Simulation summary

PBE+D3(BJ) gives GeSSe (P63mc) a volume of 21 Å³ per atom.